{"compound": "AsNO", "space_group": "Cc", "method": "mBEEF", "V/N [Å3/atom]": 15.1}
{"compound": "lithium hafnium nitride LiHf2N3", "space_group": "P-3m1", "method": "PET-OMat-S (machine-learned potential)", "V/N [Å3/atom]": 11.6}
{"compound": "ZnAsS", "space_group": "Pmn2_1", "method": "SevenNet-l3i5 (machine-learned potential)", "V/N [Å3/atom]": 19.2}
{"compound": "CdCu2GeSe3Te", "space_group": "Cm", "system": "+1% uniaxial strain along [010]", "method": "DFT-PBEsol", "V/N [Å3/atom]": 24.0}